Calculated properties

crystal & space group & theory & result \\
\hline
Co$_{3}$Cu$_{4}$ & No. 160 & MACE-MPA-0 (machine-learned potential) & G$_{VRH}$ 66.07 GPa; Young's modulus (Voigt–Reuss–Hill average) 173.3 GPa; C$_{11}$ 278.0 GPa; C$_{12}$ 116.9 GPa; C$_{13}$ 78.66 GPa; C$_{33}$ 276.3 GPa \\
CdN$_{6}$Ta$_{2}$Zn$_{3}$ & No. 5 & PET-OMAD-S (machine-learned potential) & G$_{VRH}$ 25.56 GPa; Young's modulus (Voigt–Reuss–Hill average) 70.44 GPa; frequency of the highest optical mode at Γ in the computed cell 791.0 cm-1; Poisson's ratio (Voigt–Reuss–Hill average) 0.378; speed of sound (longitudinal, polycrystalline) 3.855 km/s; transverse wave speed c$_{T}$ in a polycrystalline solid 1.708 km/s \\